Within PET-OMat-S (machine-learned potential), monoclinic Co3Ni2 [C2/m, no. 12] is found to have a formation energy of 0.00 eV/atom. Within r2SCAN meta-GGA, Pt2S2SeTe [P3m1] (remark: doubtful: it includes the strain energy of another functional's geometry) is found to have a formation energy of -0.38 eV/atom. Within DFT (PBEsol), monoclinic InGaAlVAs4 [Pm, no. 6] is found to have a formation energy of -0.13 eV/atom. Pd5InGe [P4/mmm] was studied in SCAN (remark: doubtful: it includes the strain energy of another functional's geometry), where its formation energy equals -0.56 eV/atom. CdHg2ZnTe4 [P-4m2] was studied in PBEsol+D3, where its formation energy equals -0.21 eV/atom. hexagonal Ta4ZnGeC2 [P-6m2, no. 187] was studied in PET-OMAD-S (machine-learned potential), where its formation energy equals -0.50 eV/atom. Within MS-PBEl, Ba5SrB2P2O6 [P-6m2] is found to have a formation energy of -2.30 eV/atom. Within r2SCAN meta-GGA, rhombohedral V4Pt [R-3m, no. 166] is found to have a formation energy of -0.32 eV/atom.